Cr3Ti2Sc [P4/mmm, tetragonal], +1.2% equibiaxial strain in (001)
functional: DFT (PBEsol)
remark: doubtful
strain normal to the (001) plane: -0.896 %

Sr3SiH2 [Cmcm, orthorhombic]
functional: DFT (r2SCAN)
volume: 25.3 Å³/atom